Computed values

Task: estimate the SevenNet-l3i5 (machine-learned potential) result for Ca2TiMnO6 (space group Fm-3m) (remark: not the ground state).
Answer: shear modulus (Hill average) 90.04 GPa, Young's modulus (Hill average) 229.5 GPa, elastic constant C11 294.9 GPa, elastic constant C12 107.2 GPa, elastic constant C44 87.58 GPa and Poisson's ratio (Hill average) 0.275

Q: What does PET-MAD-S 1.6 (machine-learned potential) give for BiVO₄ (bismuth vanadium tetraoxide) (space group Cmmm)?
A: The shear modulus (Hill average) is 60.86 GPa and the Young's modulus (Hill average) is 161.6 GPa.

Q: What does PET-OMat-S (machine-learned potential) give for Pt2Co3Si10 (space group R-3m)?
A: The shear modulus (Hill average) is 46.34 GPa, the Young's modulus (Hill average) is 125.4 GPa, the elastic constant C11 is 215.4 GPa, the elastic constant C12 is 101.9 GPa, the elastic constant C13 is 103.7 GPa and the elastic constant C33 is 227.4 GPa.

Q: What does PET-OMat-S (machine-learned potential) give for W2PtNi (space group Pmmm)?
A: The shear modulus (Hill average) is 86.81 GPa, the Young's modulus (Hill average) is 234.1 GPa, the Poisson's ratio (Hill average) is 0.348, the longitudinal speed of sound in a polycrystal is 4.590 km/s, the transverse speed of sound in a polycrystal is 2.215 km/s and the elastic Debye temperature is 303.4 K.

Task: estimate the optB88-vdW result for Pt₂NCl (space group P-4m2).
Answer: shear modulus (Hill average) 34.11 GPa, Young's modulus (Hill average) 93.88 GPa, elastic constant C11 185.2 GPa, elastic constant C12 63.78 GPa, elastic constant C13 110.1 GPa and elastic constant C33 231.9 GPa

Task: estimate the MACE-MPA-0+D3(BJ) (machine-learned potential) result for SiSSe (space group P3m1) (at the lattice parameters of GeSSe).
Answer: shear modulus (Hill average) 18.80 GPa, Young's modulus (Hill average) 46.77 GPa, elastic constant C11 115.6 GPa, elastic constant C12 32.54 GPa, elastic constant C13 3.72 GPa and elastic constant C33 30.30 GPa

Task: estimate the MACE-MPA-0 (machine-learned potential) result for CdIn₂SnO₆ (space group P-6m2).
Answer: shear modulus (Hill average) 16.81 GPa, Young's modulus (Hill average) 47.56 GPa, elastic constant C11 184.3 GPa, elastic constant C12 175.1 GPa, elastic constant C13 60.87 GPa and elastic constant C33 71.55 GPa

Q: What does GGA-PBE give for Ga₃As₂Sb (space group Imm2) (remark: doubtful)?
A: The shear modulus (Hill average) is 35.38 GPa, the Young's modulus (Hill average) is 87.30 GPa, the Poisson's ratio (Hill average) is 0.234, the Vickers hardness (empirical estimate) is 5.342 GPa, the longitudinal speed of sound in a polycrystal is 4.438 km/s and the transverse speed of sound in a polycrystal is 2.616 km/s.